Computed values

## MnTe in P63/mmc, at 3 GPa
PET-OMat-S (machine-learned potential) results
ΔH relative to the zinc blende (B3) phase: -210.0 meV atom⁻¹

## wurtzite Si0.5Ge0.5, pressure: 4 GPa
DFT-LDA results
ΔH relative to the zinc blende (B3) phase: 10.73 meV atom⁻¹

## wurtzite SiC, pressure: 10 GPa
CHGNet 0.3.0 (machine-learned potential) results
ΔH relative to the zinc blende (B3) phase: 4.19 meV atom⁻¹